rutile GeO2, Ta replacing Ge (TaGe), energetically preferred configuration in each charge state; HSE06 hybrid DFT (remark: the supercell may bias an open shell's anisotropy; not checked against measurements); rate of change of formation energy with (001) in-plane biaxial tensile strain at charge 0: -81 meV/%; formation energy change per unit tensile strain under [100] uniaxial stress, defect charge 0: -22 meV/%
monoclinic HfO2 (space group P2_1/c), Sc–C complex (ScHf–CO), energetically preferred configuration in each charge state; r2SCAN meta-GGA (remark: the supercell may bias an open shell's anisotropy; not checked against measurements); slope of defect formation energy vs. (001) biaxial tensile strain, charge state +2, Fermi level at VBM: -45 meV/%; first derivative of the defect formation energy with respect to tensile strain, [100] uniaxial stress, q = +2, Fermi level pinned at the top of the valence band: 25 meV/%
alpha-quartz SiO2 (space group P3_221), vacancy–Zr complex (VSi–ZrSi), energetically preferred configuration in each charge state; r2SCAN meta-GGA (remark: the supercell may bias an open shell's anisotropy; depends on the cell's size; not checked against measurements); slope of defect formation energy vs. (001) biaxial tensile strain, charge state -1, Fermi level at VBM: -30 meV/%; strain sensitivity of the defect formation energy under [100] uniaxial tensile stress, signed minimum over orientations (q = -1, Fermi level at VBM): -71 meV/%; max ∂E_form/∂ε for [100] uniaxial stress, tension positive, maximum taken over orientations, charge state q = -1, εF = VBM: 86 meV/%
theta-Al2O3 (space group C2/m), Si–Hf complex (SiAl–HfAl), energetically preferred configuration in each charge state; DD-r²SCAN (remark: the supercell may bias an open shell's anisotropy; not checked against measurements); slope of defect formation energy vs. (001) biaxial tensile strain, charge state -1, Fermi level at VBM: -141 meV/%; first derivative of the defect formation energy with respect to tensile strain, [100] uniaxial stress, q = -1, Fermi level pinned at the top of the valence band: 24 meV/%